Formula, Symmetry, System, Theory, Result
GaInSeTe, #160, -, rev-vdW-DF2, mean atomic volume 31.0 Å³ per atom
Mg3SSe2, P3m1, "(11-20) surface, 8.3 Å film", r²SCAN, conduction band minimum below the vacuum level 2.99 eV